Simulation summary

[r2SCAN meta-GGA] additional O atom in a-Mo2C, mean over cells (remark: not checked against measurements; a most stable site has a host atom moved to another place, and a lower one may have been missed; a learned potential made the glass): zero-point correction to the solution energy at the most stable site (from triplet O2 gas) = 0.04 eV, zero-point correction to the activation energy of diffusion = -0.01 eV